compound & space group & system & theory & remark & result \\
\hline
MgCd4SeTe4 & Imm2 & - & DFT (PBEsol) & - & volume 32.7 Å3/atom \\
KNa3S2 & P-4m2 & - & DFT (LDA) & doubtful: it includes the strain energy of another functional's geometry & formation enthalpy -1.12 eV/atom \\
Hf1 Sb1 Ti1 & I4mm & - & hybrid DFT (HSE06) & - & formation enthalpy -0.47 eV/atom \\
Hf2 S3 Se1 & P$\bar{3}$m1 & - & r2SCAN+D3(BJ) & - & lowest zone-centre optic mode frequency (negative when imaginary) 58.74 cm-1 \\
Hf2 La2 O5 Se2 & I4/mmm & - & MACE-MPA-0 (machine-learned potential) & - & lowest zone-centre optic mode frequency (negative when imaginary) 40.20 cm-1 \\
Sr3AsBr3 & Pm-3m & on the lattice of Sr3SbBr3 & HISS & - & calculated band gap E$_{g}$ 2.59 eV \\
LaTeF & P-6m2 & - & DFT (LDA) & - & lowest zone-centre optic mode frequency (negative when imaginary) 118.5 cm-1 \\
Ni2 Ta1 W3 & Fmm2 & - & DFT (PBEsol) & - & average DOS within approximately ±0.2 eV of the Fermi level 0.838 states/eV per atom \\